Calculated properties

Br6CsLi2Sb in R-3 by PET-MAD-S 1.6 (machine-learned potential) -> formation energy -1.51 eV/atom
TaNb2Mo3 in P4/mmm by HSE06 -> formation energy -0.16 eV/atom
InPd6Sn in Fm-3m by HSE06 (remark: doubtful: it includes the strain energy of another functional's geometry) -> formation energy -0.66 eV/atom
AgClSeSr in P4/nmm by r²SCAN -> formation energy -1.64 eV/atom
Sn2AsSe in R-3m by MACE-MPA-0 (machine-learned potential) -> formation energy -0.23 eV/atom
Cu2Ti in Cmcm by r²SCAN -> formation energy -0.12 eV/atom
AlSe (aluminum monoselenide) in P63/mmc by r²SCAN (remark: doubtful: it includes the strain energy of another functional's geometry) -> formation energy -0.35 eV/atom
Br3SnTl in R3c by PBEsol+SOC (remark: doubtful: it includes the strain energy of another functional's geometry) -> formation energy -0.88 eV/atom
InN6ScZr4 in C2/m by HSE06 -> formation energy -1.49 eV/atom
RuRhP in F-43m by HSE06 -> formation energy -0.73 eV/atom
CaGe2MgRh2 in P-3m1 by PET-OMat-S (machine-learned potential) -> formation energy -0.67 eV/atom
TiPd5Si4 in P4/mmm by LDA (remark: doubtful: it includes the strain energy of another functional's geometry) -> formation energy -0.41 eV/atom
Li2HgSiS2Se2 in Fmm2 by r²SCAN -> formation energy -0.92 eV/atom
AgGaTe2 (silver gallium telluride) in R3m by vdW-DF-cx -> formation energy -0.06 eV/atom; vs experimental value: AgGaTe2 (I-42d): formation enthalpy -119.6 kJ/mol (298 K, EMF)
Al2Hf6Ni in P-62m by HSE06 -> formation energy -0.36 eV/atom
YCoGa5 in P4/mmm by PBEsol -> formation energy -0.51 eV/atom
N2SnSr in I-42d by PBEsol -> formation energy -0.47 eV/atom
NbNi2Si2 in I4/mmm by r²SCAN -> formation energy -0.61 eV/atom
Hg2MgSSeTe in P21 by WC (remark: doubtful: it includes the strain energy of another functional's geometry) -> formation energy -0.55 eV/atom
Mg4Te5Zn in R3m by r²SCAN -> formation energy -0.95 eV/atom
AsBaSbSrZn in Pm by PBEsol -> formation energy -0.87 eV/atom
BeCdSe2 in Pmc21 by PBEsol -> formation energy -0.64 eV/atom
CInNSi in P3m1 by r²SCAN -> formation energy -0.20 eV/atom
SnHf2S2Se4 in C2 by LDA (remark: doubtful: it includes the strain energy of another functional's geometry) -> formation energy -1.03 eV/atom